Computed values

When monoclinic Cd1 Nb2 S7 Zn1 (C2, #5) (under biaxial strain of +0.75% in the (001) plane) is calculated with optB88-vdW, the hole mass (harmonic mean over directions) is 0.525 m_e.

When rhombohedral Al1 In2 O6 Sc1 (R3, #146) is calculated with DFT (PBEsol) (remark: doubtful: the differences between the cells may be largely numerical noise or rounding), the hole mass (harmonic mean over directions) is 2.399 m_e.

When a 2D form of Bi2 Pb1 Se4 (uniaxial ΔL/L0 = +3% along the in-plane direction orthogonal to a shortest lattice vector) is calculated with DFT (PBEsol), the hole mass (harmonic mean over directions) is 0.660 m_e, the energy relative to the unstrained cell is 4.638 meV/atom and the uniaxial stress, positive in tension is 2.407 N/m.

When tetragonal O5 Sb1 Ta1 (I4mm, #107) is calculated with DFT (PBEsol) (remark: doubtful), the hole mass (harmonic mean over directions) is 1.455 m_e.

We ran DFT-LDA on o-hafnia (Pca2_1, #29) (under biaxial strain of +2% in the (001) plane) and found that its hole mass (harmonic mean over directions) is 1.832 m_e.

When tetragonal ordered Sn0.5Ge0.5Se2 (I-4, #82) (under biaxial strain of +0.75% in the (001) plane) is calculated with MS2, the hole mass (harmonic mean over directions) is 0.533 m_e, the energy relative to the unstrained cell is 0.053 meV/atom and the mean in-plane stress, positive in tension is 0.067 GPa.

We ran r2SCAN meta-GGA on monoclinic Cu5 Li3 O4 (C2, #5) and found that its hole mass (harmonic mean over directions) is 1.095 m_e.

We ran SCAN on Cd7SeSTe5 (Cm) and found that its hole mass (harmonic mean over directions) is 0.188 m_e.

We ran r2SCAN+rVV10 on Ge2ZrSiO6 (Amm2) and found that its hole mass (harmonic mean over directions) is 0.862 m_e.

We ran DFT (PBE) on K3AgCr2O8 (P-3m1) (+2.25% shear strain between [0001] and [1-100]) (remark: doubtful: the cell may not be fully relaxed) and found that its hole mass (harmonic mean over directions) is 5.896 m_e, its energy relative to the unstrained cell is 0.198 meV/atom and its shear stress is 0.192 GPa.

When a 2D form of molybdenum diselenide is calculated with DFT (PBE), the hole mass (harmonic mean over directions) is 0.632 m_e.

We ran DFT-LDA on InGa5P3As3 (P3m1) (at 1.5 GPa) and found that its hole mass (harmonic mean over directions) is 0.081 m_e.